{"formula": "Pb2ZnWO6", "sg": "R-3", "xc": "HSE06 hybrid DFT", "calculated E_g^dir [eV]": 3.95, "density ρ [g/cc]": 9.86, "energy relative to the most stable decomposition products [meV atom⁻¹]": 85}
{"formula": "LuSeF", "sg": "I4/mmm", "xc": "r2SCAN meta-GGA", "calculated E_g^dir [eV]": 2.94}
{"formula": "silver tetrachloroaluminate (AgAlCl4)", "sg": "I-4", "xc": "HSE06 hybrid DFT", "calculated E_g^dir [eV]": 5.33}
{"formula": "BaYCuTe3 (barium yttrium copper telluride)", "sg": "Cmcm", "xc": "HSEsol", "calculated E_g^dir [eV]": 1.40, "bandgap calculated with spin–orbit coupling (SOC) [eV]": 0.79, "density ρ [g/cc]": 6.15, "energy relative to the most stable decomposition products [meV atom⁻¹]": -41}
{"formula": "CsCuVF6 (cesium copper vanadium fluoride)", "sg": "C2/c", "xc": "r2SCAN+U", "calculated E_g^dir [eV]": 0.76}
{"formula": "SnGe2Cl4", "sg": "P-3m1", "xc": "HSEsol", "calculated E_g^dir [eV]": 0.90, "density ρ [g/cc]": 3.16, "energy relative to the most stable decomposition products [meV atom⁻¹]": 66}
{"formula": "SrHf2O4F2", "sg": "Pbcn", "xc": "HSE06 hybrid DFT", "calculated E_g^dir [eV]": 5.93, "bandgap calculated with spin–orbit coupling (SOC) [eV]": 5.85}
{"formula": "RbV2HTe2", "sg": "P4/mmm", "xc": "r2SCAN meta-GGA", "calculated E_g^dir [eV]": 0.96}